Calculated properties

r2SCAN predicts that the trigonal Ni₁₃Pt₁₁(101̄2) surface (P3̄m1, No. 164) has a surface energy per unit area of 1.95 J/m². r2SCAN predicts that monoclinic bismuth(III) oxide (Bi₂O₃) (C2/m, No. 12) (spin polarization neglected) has an E_form of -1.25 eV atom⁻¹. Measurements on Bi2O3 (P21/c) find a formation enthalpy of -573.9 kJ/mol. learned potential, on a structure that it relaxed and DFT didn't predicts that the (001) surface of Ru3Ga (C2/m) (slab: large) has an adsorption energy of CO predicted by a machine-learned interatomic potential on its own optimized structure, with no DFT optimization of -1.06 eV. r2SCAN gives the triclinic Pt₂SbTe₃(001) surface (P1̄, No. 2) (slab: large) a ΔE_C* (r2SCAN) of 4.97 eV, an adsorption energy of CH₃ calculated with the r²SCAN functional of 0.65 eV and a difference in adsorption energy (C minus CH₃) at the r2SCAN level of 4.32 eV. r2SCAN gives LiAlSnSiN4 (Pc) a magnetization M of 0.00 μB/atom. r2SCAN+rVV10 predicts that triclinic La₁₂W₄O₂₅Cl₁₀ (P1, No. 1) has a magnetization M of 0.00 μB/atom. r2SCAN gives triclinic Na₂₆ScNb₇O₃₂ (P1, No. 1) a volume per atom of 12.2 Å³/atom. HSE06 predicts that rhombohedral Ca₂AlSbO₆ (R3̄, No. 148) has a theoretical Eg (direct) of 5.23 eV and a theoretical electronic band gap Eg with SOC included of 5.08 eV. r2SCAN gives a neutral Cu-site vacancy in tetragonal Hf₈CuAu₃ (P4/mmm, No. 123) (Cu-rich chemical potentials) a formation enthalpy of 1.34 eV. r2SCAN gives hexagonal PdW₄S₈ (P6₃mc, No. 186) (elements: metals) a lowest antisite pair formation energy of 6.11 eV. r2SCAN gives the (110) surface of Ta2O5 (I4/m) a ΔE_ads of undissociated H₂ at the r²SCAN level of -0.10 eV. r2SCAN gives rhombohedral Ho₁₄Si₄As₁₃ (R3̄m, No. 166) (spin polarization neglected) a volume per atom of 23.3 Å³/atom. r2SCAN gives monoclinic Be₂PN₃ (Cc, No. 9) a ρ_calc of 3.24 g/cm^3, an energy above the lowest-energy combination of other phases of -161 meV/atom and a cohesive energy per atom of 5.39 eV atom⁻¹. r2SCAN predicts that Ba4CrGeS8 (Pmc21) has a volume per atom of 27.1 Å³/atom. G0W0 from r2SCAN predicts that BeO (Fm-3m) has a theoretical difference between the direct and fundamental G0W0 band gaps without excitonic effects of 0.28 eV. G0W0 from r2SCAN (with r2SCAN's spin-orbit coupling added) predicts that Ba2AuO3 (C2/m) has a theoretical min. direct gap (G0W0, incl. SOC) of 3.16 eV and a theoretical G₀W₀+SOC gap difference Eg(direct) − Eg(fundamental) of 0.43 eV. r2SCAN predicts that orthorhombic CaTiN₂ (Pmmn, No. 59) has a shear modulus of 59 GPa and a Young's modulus E of 153 GPa. r2SCAN predicts that Pd5AlTe2 (I4/mmm) has a volume per atom of 20.0 Å³/atom. the study of doping limits (r2SCAN+rVV10, against HSE06's band edges) predicts that triclinic In₂Ga₇AlAs₁₀ (P1, No. 1) has a lowest Fermi level attainable by p-type doping, referenced to the VBM of -0.86 eV. r2SCAN gives trigonal AgSnSbTe₃ (P3m1, No. 156) a magnetization M of 0.00 μB/atom. r2SCAN+rVV10 gives the hexagonal Sc₄AlZrN₄(213̄0) surface (P6₃/mmc, No. 194) a workfunction of 2.61 eV. r2SCAN gives tetragonal SrMgHf₂O₆ (P4₂/nmc, No. 137) an energy above the lowest-energy combination of other phases of 60 meV/atom. r2SCAN+U+rVV10 predicts that the (110) surface plane of orthorhombic copper metavanadate (CuV₂O₆) (Pbam, No. 55) has a surface energy per unit area of 0.25 J/m². r2SCAN gives Ba3SrSn2RuO10 (Cmmm) (remark: the magnetic order is undecided) a magnetization M of 0.12 μB/atom.